Compound, System, Method, Remark, ω_harm [cm^-1]
amorphous SiO2 with 4.1 OH/nm², "band of the Si-O stretch of OH bonded to Si (one mode per cell) at the reacting site after the step O-H* + SiPh(OMe)3 → O-SiPh(OMe)2* + MeOH, lateral cell size 1.5 nm²", PBEsol, "such values missed their lab check in r2SCAN+rVV10; one small patch, and a learned potential made the glass; the product may have lower forms", 951